First-principles data

Ba2HgMnS4 [P4/mmm, tetragonal], AFM, alternating (110) planes by GGA-PBE -> magnetic moment 0.0 μ_B/atom
Fe2MnNi3 [P4/mmm, tetragonal], biaxially strained by -0.5% in the (001) plane by GGA-PBEsol -> magnetic moment 1.3 μ_B/atom
AuMn2Zn [P4/mmm, tetragonal] by GGA-PBE -> magnetic moment 0.0 μ_B/atom
AuNi2Sn [Fm-3m, cubic], using the PdNi2Sn cell parameters by GGA-PBE -> magnetic moment 0.0 μ_B/atom
Li2MnO8Ta3 [R3m, rhombohedral], uniaxial strain ε = +3% along [0001] by GGA-PBE -> magnetic moment 0.3 μ_B/atom
Cd2Co3N2Ni3 [P-4m2, tetragonal] by r²SCAN -> magnetic moment 0.5 μ_B/atom
FeS2SeTi2 [C2, monoclinic] by r²SCAN -> magnetic moment 0.0 μ_B/atom
CaCsF6Mn [Imma, orthorhombic] by r²SCAN -> magnetic moment 0.0 μ_B/atom